* Co2N (space group Pnnm), +1.6% biaxial strain in the (001) plane: DFT-r2SCAN (remark: without LO-TO splitting) ω<sub>max</sub>(Γ) 598 cm-1